DFT results

Task: estimate the ωB97X-D3(BJ) result for the gas-phase reaction Al(CH3)3 + HOSiH2OSiH2OH → Al(OSiH2OSiH2OH)(CH3)2 + CH4 (second reactant: a molecular model of a pair of neighbouring silanols; surface modeled: silica) (remark: the new group bends back onto the metal, which a surface may not allow).
Answer: length of the newly formed Al–O bond in the first product 1.75 Å, Mayer bond index for the Al-O bond formed in the first product 0.94 and q_Al (Hirshfeld, product 1) 0.52 e

Q: What does B3LYP-D4/C-PCM give for the third transition state in the aqueous cleavage of the Al-O bond of Al(OH)2(H2O)-OSi(OH)3 (a cluster model of a silicate of Al) by H2PO4⁻ (3 further explicit waters, etchant at 1 mol/L, a path on which the metal first binds the new group; at this point: Al-O breaks)?
A: The Al–O distance to the leaving group is 2.597 Å and the modulus of the imaginary frequency ωi is 87 cm^-1.

Q: What does B3LYP-D4/C-PCM give for the transition state in the aqueous cleavage of the Al-O bond of [Al(OH)3-OSi(OH)3]⁻ (a cluster model of a silicate of Al) by OH⁻ (3 further explicit waters, etchant at 1 mol/L, hydrolysis; at this point: Al-O breaks) (remark: continuum solvation is poor at so high a charge)?
A: The Al–O distance to the leaving group is 2.578 Å and the modulus of the imaginary frequency ωi is 115 cm^-1.

Task: estimate the ωB97X-D3(BJ) result for gaseous Al(OEt)⁺ (doublet, cation of: ethoxoaluminium).
Answer: distance between the aluminum and oxygen atoms 1.597 Å

Task: estimate the ωB97X-D3(BJ) result for the product complex of the gas-phase reaction Al(CH3CH(CH3)O)(CH3)2 + Si(OCH3)(OSiH3)3 → Al(CH3O)(CH3)2 + Si(OSiH3)3(OCH(CH3)2) (singlet; second reactant: a molecular model of a methoxy group; surface modeled: silica).
Answer: Al–O distance (bond broken in the reaction) 1.93 Å, Mayer bond index of the Al-O bond that the reaction cleaves 0.48, Si–O distance (bond broken in the reaction) 2.87 Å, Mayer bond index of the Si-O bond that the reaction cleaves 0.00, aluminum–oxygen distance for the bond that the reaction forms 1.77 Å and MBO(Al–O) for the bond formed during the reaction 0.79

Task: estimate the ωB97X-D3(BJ) result for an intermediate in the gas-phase ligand metathesis Ta(CH₃O)₅ + AlH₃ → TaH(CH₃O)₄ + AlH₂(CH₃O) (S = 0, new bonds formed and old bonds not yet broken).
Answer: aluminum–oxygen distance for the bond that the reaction forms 1.83 Å and MBO(Al–O) for the bond formed during the reaction 0.68

Task: estimate the ωB97X-D3(BJ) result for the gas-phase protolysis AlH(CH3)2 + CH3OH → Al(CH3O)(CH3)2 + H2.
Answer: length of the newly formed Al–O bond in the first product 1.70 Å, Mayer bond index for the Al-O bond formed in the first product 1.14, q_Al (Hirshfeld, product 1) 0.62 e, d(H–H) of the new bond in the second product 0.76 Å and Mayer bond order between the two newly bonded H atoms of the second product 1.00

Task: estimate the B3LYP-D4/C-PCM result for the second transition state in the aqueous cleavage of the Al-O bond of [Al(OH)3-OSi(OH)3]⁻ (a cluster model of a silicate of Al) by F⁻ (3 further explicit waters, etchant at 1 mol/L, a path on which the metal first binds the new group; at this point: Al-O breaks) (remark: continuum solvation is poor at so high a charge).
Answer: Al–O distance to the leaving group 2.715 Å and modulus of the imaginary frequency ωi 109 cm^-1

Task: estimate the B3LYP-D4/C-PCM result for TS2 for Al–O cleavage in Al(OH)F(H₂O)-OAl(OH)₂(H₂O) (Al₂O₃ cluster model) by HF + H₃O⁺ in water (3 further explicit waters, etchant at 1 mol/L, its parts already together, a path on which the metal first binds the new group; at this point: Al-O breaks).
Answer: Al–O distance to the leaving group 2.793 Å and modulus of the imaginary frequency ωi 98 cm^-1

Task: estimate the ωB97X-D3(BJ) result for an intermediate of the gas-phase ligand exchange Cu(acac)2 + AlH3 → CuH(acac) + AlH2(acac) (doublet, with both the old and the new bonds; acac: acetylacetonate).
Answer: aluminum–oxygen distance for the bond that the reaction forms 1.83 Å and MBO(Al–O) for the bond formed during the reaction 0.68

Q: What does B3LYP-D4/C-PCM give for aqueous [C2H8AlO8]⁺ (SMILES O=C1[O][Al+:1](<-[OH2])(<-[OH2])(<-[OH2])(<-[OH2:2])[O]C1=O, between its mapped atoms) (before any attack)?
A: The Al–O distance to the leaving group is 1.908 Å.

Task: estimate the ωB97X-D3(BJ) result for the gas-phase reaction Al(CH3CH(CH3)O)(CH3)2 + Si(OOH)(OSiH3)3 → Al(OOSi(OSiH3)3)(CH3)2 + CH3CH(CH3)OH (second reactant: a molecular model of a hydroperoxide; surface modeled: silica) (remark: the new group bends back onto the metal, which a surface may not allow).
Answer: length of the newly formed Al–O bond in the first product 1.83 Å, Mayer bond index for the Al-O bond formed in the first product 0.77 and q_Al (Hirshfeld, product 1) 0.51 e

Q: What does ωB97X-D3(BJ) give for gaseous Al(OAc)2⁺ (singlet, cation of: bis(acetato)aluminium)?
A: The aluminum–oxygen distance (centre to ligand) is 1.812 Å, the smallest O–Al–O valence angle is 73 degrees and the largest ∠O–Al–O is 130 degrees.

Task: estimate the ωB97X-D3(BJ) result for the protolytic elimination of HCl from Al(CH₃)₂Cl + HCOOH to form Al(HCOO)(CH₃)₂ in the gas phase.
Answer: length of the newly formed Al–O bond in the first product 1.94 Å, Mayer bond index for the Al-O bond formed in the first product 1.17, q_Al (Hirshfeld, product 1) 0.56 e, length of the newly formed H–Cl bond in the second product 1.28 Å and Mayer bond order of the second product's new hydrogen–chlorine bond 0.99

Task: estimate the B3LYP-D4/C-PCM result for the first intermediate in the aqueous cleavage of the Al-O bond of Al(OH)2(H2O)-OSi(OH)3 (a cluster model of a silicate of Al) by H2O2 (keeping its O-O bond) (3 further explicit waters, etchant at 1 mol/L, a path on which the metal first binds the new group; at this point: with the bond whole and a new group other than water on the metal).
Answer: Al–O distance to the leaving group 1.750 Å

Task: estimate the B3LYP-D4/C-PCM result for the second intermediate in the aqueous cleavage of the Al-O bond of AlF2(H2O)-OAl(OH)2(H2O) (a cluster model of Al2O3) by H2O2 (keeping its O-O bond) (3 further explicit waters, etchant at 1 mol/L, a path on which the metal first binds the new group; at this point: with the bond whole and a new group other than water on the metal).
Answer: Al–O distance to the leaving group 1.852 Å

Task: estimate the B3LYP-D4/C-PCM result for the third transition state in the aqueous cleavage of the Al-O bond of Al(OH)2(H2O)-OSi(OH)3 (a cluster model of a silicate of Al) by oxalic acid (3 further explicit waters, etchant at 1 mol/L, a path on which the metal first binds the new group; at this point: H transfer).
Answer: Al–O distance to the leaving group 1.891 Å and modulus of the imaginary frequency ωi 402 cm^-1

Q: What does ωB97X-D3(BJ) give for the gas-phase reaction Al(CH3CH(CH3)O)(CH3)2 + HOSiH2OSiH2OH → Al(OSiH2OSiH2OH)(CH3)2 + CH3CH(CH3)OH (second reactant: a molecular model of a pair of neighbouring silanols; surface modeled: silica) (remark: the new group bends back onto the metal, which a surface may not allow)?
A: The length of the newly formed Al–O bond in the first product is 1.75 Å, the Mayer bond index for the Al-O bond formed in the first product is 0.94, the length of the newly formed H–O bond in the first product is 0.97 Å, the Mayer bond index for the H-O bond formed in the first product is 0.90 and the q_Al (Hirshfeld, product 1) is 0.52 e.

Task: estimate the ωB97X-D3(BJ) result for the gas-phase reaction Al(CH3)3 + Si(OH)2(OSiH3)2 → Al(OSi(OH)(OSiH3)2)(CH3)2 + CH4 (second reactant: a molecular model of a geminal silanol; surface modeled: silica) (remark: the new group bends back onto the metal, which a surface may not allow).
Answer: length of the newly formed Al–O bond in the first product 1.73 Å, Mayer bond index for the Al-O bond formed in the first product 1.01 and q_Al (Hirshfeld, product 1) 0.56 e

Task: estimate the B3LYP-D4/C-PCM result for the second transition state in the aqueous cleavage of the Al-O bond of [Al(OH)3-OSi(OH)3]⁻ (a cluster model of a silicate of Al) by HF (3 further explicit waters, etchant at 1 mol/L, a path on which the metal first binds the new group; at this point: 2 H transfers).
Answer: Al–O distance to the leaving group 1.966 Å and modulus of the imaginary frequency ωi 191 cm^-1

Q: What does ωB97X-D3(BJ) give for the reactant complex of the gas-phase ligand exchange Ir(acac)(CO)2 + AlI3 → IrI(CO)2 + Al(acac)I2 (singlet; acac: acetylacetonate)?
A: The aluminum–oxygen distance for the bond that the reaction forms is 1.85 Å and the MBO(Al–O) for the bond formed during the reaction is 0.63.

Q: What does ωB97X-D3(BJ) give for the gas-phase ligand exchange Al(CH3CH(CH3)O)(CH3)2 + SiH3N(CH3)2 → Al(N(CH3)2)(CH3)2 + SiH3OCH(CH3)2?
A: The r(Al–O) of the reacting bond in the first reactant is 1.70 Å, the MBO of the reacting Al–O bond in reactant 1 is 1.14, the atomic charge of Al in the first reactant from Hirshfeld population analysis is 0.61 e, the bond distance d(Si–N) (reactant 2, reacting bond) is 1.72 Å, the Mayer bond order in reactant 2 of the Si–N bond involved in the reaction is 1.11 and the Hirshfeld charge of the silicon atom in the second reactant is 0.34 e.

Q: What does B3LYP-D4/C-PCM give for the second intermediate in the aqueous cleavage of the Al-O bond of Al(OH)2(H2O)-OSi(OH)3 (a cluster model of a silicate of Al) by HF with H3O⁺ (3 further explicit waters, etchant at 1 mol/L, its parts already together, a path on which the metal first binds the new group; at this point: with the bond whole and a new group other than water on the metal)?
A: The Al–O distance to the leaving group is 1.997 Å, the Al–F distance to the incoming group is 1.766 Å and the angle between the newly formed bond and the leaving-group bond is 90 degrees.

Task: estimate the ωB97X-D3(BJ) result for gaseous AlOI⁻ (doublet, anion of: iodooxoaluminium).
Answer: distance between the aluminum and oxygen atoms 1.631 Å, distance between the aluminum and iodine atoms 2.631 Å and θ_I-Al-O 126 degrees